Simulation summary

* BiLi₄Ag₂Sb (P4/nmm, No. 129), uniaxial strain ε = -1% along [100]: PET-OMat-S (machine-learned potential) E_strained − E_unstrained 0.293 meV atom⁻¹, uniaxial normal stress (compression negative) -0.495 GPa
* NbZrCN (P4/mmm, No. 123): PET-OMAD-S (machine-learned potential) elastic stiffness coefficient c44 121.1 GPa, ν_H 0.256, longitudinal wave velocity of the polycrystalline aggregate 7.758 km s⁻¹, transverse acoustic velocity v_T in polycrystalline form 4.442 km s⁻¹, Debye temperature from elastic constants 651.0 K
* ZrSiS (P4/nmm, No. 129), +1.6% (110) biaxial strain, out-of-plane dimension fixed: PBEsol lowest zone-center optical phonon frequency (negative if imaginary) 128.7 cm^-1
* hcp Mg, pressure: 1.5 GPa: r2SCAN a 3.138 Å, cell length c 5.081 Å, crystallographic density D_x 1.863 g/cc, mean nearest-neighbor separation 3.120 Å, distance from magnesium to the closest atom in its first coordination shell 3.120 Å, maximum distance from Mg to its first-shell neighbors 3.138 Å; vs measured: Mg (P63/mmc) at ambient pressure: a = 3.2, c = 5.2 Å, density 1.74 g/cm³ (cast)
* NbTaLi₂O₆ (P4/m, No. 83): PBE (remark: doubtful) harmonic average of the effective mass of holes over crystal directions 1.784 m₀
* SnMnNP (P3m1, No. 156), uniaxial strain ε = +1% along [1-100]: PBEsol a 3.344 Å, cell length c 6.709 Å, crystallographic density D_x 5.624 g/cc, mean nearest-neighbor separation 2.038 Å, distance from phosphorus to the closest atom in its first coordination shell 2.196 Å, maximum distance from P to its first-shell neighbors 2.198 Å
* ZnGeSi₂N₄ (I-4, No. 82): MACE-MPA-0 (machine-learned potential) (remark: without LO-TO splitting) maximum zone-center phonon frequency (no LO-TO splitting) 872 cm^-1
* AlInPSb (Pmm2, No. 25), uniaxial strain ε = +2.25% along [100]: PBEsol maximum distance from Al to its first-shell neighbors 2.635 Å, average Poisson strain -0.626 %
* ScTaO4 (Cmmm), on the lattice of AlTaO4: WC (remark: doubtful) electron effective mass m* 0.74 m₀
* ordered PdTe₀.₅Se₁.₅ (P2₁, No. 4), -1.5% equibiaxial strain in (010): MS2 computed band-gap energy 0.00 eV
* LiAsSe₂ (C2/m, No. 12), starting from the C2/m structure: PBE+D3 lowest zone-center optical phonon frequency (negative if imaginary) 74.05 cm^-1
* Ir₂TiHfSi₄ (Pm, No. 6), uniaxial strain ε = -3% along [010]: r2SCAN a 4.722 Å, b 3.762 Å, cell length c 6.553 Å, crystallographic density D_x 10.32 g/cc, mean nearest-neighbor separation 2.416 Å, distance from hafnium to the closest atom in its first coordination shell 2.467 Å